First-principles data

With rev-vdW-DF2, we obtain for decomposition of surface-bound RuH2(PF3)4 to RuH2(PF3)3* and PF3* on Ru/Si-terminated CsCl-type RuSi (110) a breaking Ru-P bond distance at the TS of 2.96 angstrom, a magnitude of the imaginary frequency at the transition state in the rigid-slab approximation of 63 cm^-1, a net Bader charge of the adsorbate at the transition state of -0.30 e and a ZPE correction to the forward barrier of -0.01 eV.
Calculations on Ru(PF2)(PF3)2(a) → Ru(PF3)2(a) + PF2(a) on the ruthenium (0001) surface with rev-vdW-DF2 yield a breaking Ru-P bond distance at the TS of 3.39 angstrom, a magnitude of the imaginary frequency at the transition state in the rigid-slab approximation of 24 cm^-1, a net Bader charge of the adsorbate at the transition state of -0.25 e and a ZPE correction to the forward barrier of -0.01 eV.